First-principles data

HSE06 gives ZnWN2 (P63mc) a calculated band gap of 0.33 eV.

r2SCAN predicts that Ho2ScTaO7 (#74) (remark: 4f levels left out) has a calculated band gap of 3.30 eV.

DD-r²SCANH with spin-orbit coupling predicts that Ge3SeS2 (#62) has a calculated band gap of 1.72 eV.

PBEsol predicts that Th2Sb2AsSe (P4mm) has a calculated band gap of 0.00 eV.

DD-r²SCANH with spin-orbit coupling gives Li2NbSbO6 (C2) a calculated band gap of 5.64 eV.

DD-RSH-CAM with spin-orbit coupling gives Ag2CdTeI2 (#44) a calculated band gap of 2.55 eV.

r2SCAN predicts that NiPtGe (#129) has a calculated band gap of 0.00 eV.

r2SCAN gives CaSc3N4 (Pm-3m) a calculated band gap of 0.00 eV.